{"compound": "P21/c ZrO2 with N and Cl substituting for 3.12% and 3.12% of the anions respectively", "system": "σ = 0, Zr32O60N2Cl2 supercell", "method": "HSE06 hybrid DFT", "remark": "not checked against measurements", "shortest axis of the pseudocubic unit cell [angstrom]": 5.189, "intermediate pseudocubic lattice constant [angstrom]": 5.246, "long-axis lattice parameter of the pseudocubic cell [angstrom]": 5.327}